Calculated properties

nickel monosilicide (NiSi) (No. 62), interstitial B (B_i) diffusion by RPBE on rescaled r²SCAN geometries (remark: not checked against measurements; one hop wasn't confirmed by a DFT saddle, so a barrier may be higher) => energy barrier to diffusion parallel to the (001) plane uncorrected for zero-point vibrations 0.95 eV, ZPE-corrected (001) in-plane migration barrier (ZPE from r2SCAN) 0.94 eV